DFT results

r2SCAN+rVV10 predicts that cubic Hf3ZrCo4Ni4In4 (space group P-43m, no. 215) (remark: doubtful: it includes the strain energy of another functional's geometry) has a mixing energy relative to HfCoNiIn and ZrCoNiIn in the F-43m structure of 0.158 meV/atom.